tetragonal Pd4Ag3 [I4/mmm, tetragonal] by r2SCAN -> density of states within about 0.2 eV of the Fermi energy 0.726 states/eV per atom
tetragonal PtZn3 [I4/mmm, tetragonal], (100)-oriented surface, film thickness 7.6 Å by r2SCAN -> WF 4.3 eV